Calculated properties

Formula, Space group, Case, Functional, Remark, Result
GaP, F-43m, "perfect screw dislocation, Burgers vector 1/2⟨110⟩, line along ⟨110⟩, lowest core structure found, dipole array with cores 19 Å apart", HSE06 on r2SCAN geometries, "not checked against measurements; a split core, whose energy depends on the cell; the lowest core is split in two, so its energy depends on the cell", "dislocation energy per unit length, including core and elastic contributions 0.853 eV/Å"
bare amorphous InGaZnO4 substrate, -, "C atom (in C2H6N; bonded to 3 H and N; one of 2 alike) of reacted ZrCp(NMe2)3 (split into C9H17N2Zr (on O and Zn) and C2H6N (on Ga)), coverage 0.86 × 10¹⁴ cm⁻²", HSE06 ΔSCF on r2SCAN+rVV10 geometries, "not checked against measurements; one small patch, and a learned potential made the glass; other products may be lower", shift in C 1s binding energy from that of C bonded to 3 H and N in tris(dimethylamido)cyclopentadienylzirconium vapour 0.37 eV
wurtzite-phase AlN in which arsenic occupies 8.33% of the anion positions, -, "stress-free Al48N44As4 supercell, lowest-barrier unconstrained polarization reversal pathway found in 48 f.u.", HSE06 on r2SCAN+rVV10 geometries, not checked against measurements, ΔE_sw (switching barrier) 81.7 meV per formula unit
the gas-phase silylation Pt(MeCp)(CH3)3 + SiHCl3 → Pt(SiCl3)(MeCp)(CH3)2 + CH4, -, -, transition-state theory with Eckart tunneling on ωB97M-V//ωB97X-D3(BJ), "not checked against measurements; part of the path wasn't followed, so the barrier may be higher", "log₁₀ reaction probability per collision (100 °C, high-pressure limit) -24.7; log₁₀ reaction probability per collision (200 °C, high-pressure limit) -20.8; log₁₀ reaction probability per collision (300 °C, high-pressure limit) -18.2; log₁₀ reaction probability per collision (400 °C, high-pressure limit) -16.3"
"hydroxylated monoclinic HfO2(001), with 7.6 bridging OH per nm², then modified (added HCl: 5.7 per nm²)", -, "recoil ejection of Cl from the surface, kick along the outward normal to the Cl atom, which has no covalent bonds to the surface and is outermost, 1.06 nm² cell at 0 K", r²SCAN, on a coarse k-mesh that may miss the band edges, calculated electronic band gap of the surface slab before the recoil impulse 4.31 eV
low-cristobalite SiO2(101) (single-silanol coverage: 4.9 nm⁻²), -, "band of the antisymmetric N-C stretch of CH3 bonded to N (mixed with the rock of CH3 bonded to N; 3 modes per cell) at the reacting site after the step O-H* + Mo(NMe2)4 → O-Mo(NMe2)3* + HNMe2, 1.6 nm² surface cell", rev-vdW-DF2, the product may have lower forms, average length of the bonds undergoing the stretching vibration 1.464 Å
V_O near the SiO2/Ge(001) interface, -, "distance to interface 2 = 2.8 Å, in a-SiO2, Si coordination number 2", HSE, one site in one model; not converged with the cell's size; this method missed its lab check, effective correlation energy U_eff at charge state +1 -1.52 eV
"vapor-phase protonolysis of Nb(N(CH3)2)5 with CH3OH, yielding Nb(N(CH3)2)4(CH3O) + HN(CH3)2", -, -, PW6B95-D3(BJ)//ωB97X-D3(BJ), the same calculation in ωB97M-V missed its lab check on transition metals' reaction enthalpies, heat of reaction ΔH at 298 K -49.9 kJ/mol
bond scission of adsorbed CH3CH2OH that gives CH3CHOH* and H* on platinum (111), -, -, harmonic transition-state theory on RPBE//rev-vdW-DF2, "the reactant is unbound in this method, so this means little", log10(k_f/s⁻¹) at 200 °C 7.7; log10(k_f/s⁻¹) at 300 °C 8.6; log10(k_f/s⁻¹) at 400 °C 9.3
clean Co(0001), -, "C atom (bonded to H, 2 C and Mo, and to Co of the surface) of intact adsorbed Mo(C6H6)2, coverage 1.19 × 10¹⁴ cm⁻²", r2SCAN on r2SCAN+rVV10 geometries, "partly dissociated, with a bond stretched by over 18%", Bader effective charge of carbon in the ground state -0.30 e; Bader charge of C with the core hole (hole charge included) -1.20 e; adsorbate Bader electron gain in the core-hole state (overstates charge transfer) 0.93
one Zn adatom on TiN(111) fully covered with NH at the bulk-continuation N sites, -, before reaction with the surface, r2SCAN+rVV10, this method missed its lab check; an idealized termination, "adatom binding energy E_b, free-atom reference (positive = bound) 0.21 eV"
Ti2N (titanium nitride), "P4_2/mnm, #136", "mode I cleavage on (001), anti-rutile-type structure, cut between atomic planes 1.51 Å apart, with Ti and N outermost on both sides", RPBE on rescaled r2SCAN geometries, not checked against measurements, "relaxed cleavage energy (sum over both faces, 1×1 cell) 4.90 J m-2; sum of the unrelaxed surface energies of the two cleavage faces (γ_1 + γ_2) 5.43 J m-2; σ_max of the rigid traction–separation curve (estimated at the r²SCAN peak position) 40.6 GPa"